gaseous 2-C4F6, name: hexafluoro-2-butyne by binary-encounter-Bethe (BEB) theory on G0W0 levels//ωB97X-D3(BJ) (remark: not checked against measurements) -> electron-impact total ionization cross section (TICS) at 15 eV 0.286 Å², electron-impact total ionization cross section (TICS) at 20 eV 1.73 Å², electron-impact total ionization cross section (TICS) at 30 eV 5.49 Å², electron-impact total ionization cross section (TICS) at 50 eV 9.92 Å², electron-impact total ionization cross section (TICS) at 70 eV 11.8 Å², electron-impact total ionization cross section (TICS) at 100 eV 12.7 Å²
gaseous TaF5(PH3), name: pentafluoro(phosphine)tantalum by binary-encounter-Bethe (BEB) theory on G0W0 levels//ωB97X-D3(BJ) (remark: not checked against measurements) -> electron-impact total ionization cross section (TICS) at 15 eV 0.266 Å², electron-impact total ionization cross section (TICS) at 20 eV 2.64 Å², electron-impact total ionization cross section (TICS) at 30 eV 7.04 Å², electron-impact total ionization cross section (TICS) at 50 eV 11.4 Å², electron-impact total ionization cross section (TICS) at 70 eV 13.2 Å², electron-impact total ionization cross section (TICS) at 100 eV 13.8 Å²